lead metatantalate (PbTa2O6) (C2/c) was studied in DFT-HSE06, where its computed Eg equals 4.47 eV.
Lu3Au3Bi4 (I-43d) was studied in DFT-HSE06, where its κph at 300 K along the most thermally conductive direction, from the BTE at the HSE06 level equals 0.89 W/m-K.